First-principles data

[PET-OMat-S (machine-learned potential)] SiC (P3m1, trigonal), point defect N_C (site 2 of 5), site fraction 1/20: substitution energy = -1.1 eV
[PBEsol] Cs₂SiSe₄ (P1̄, triclinic), point defect Ga_Si, site fraction 1/4: substitution energy = 0.9 eV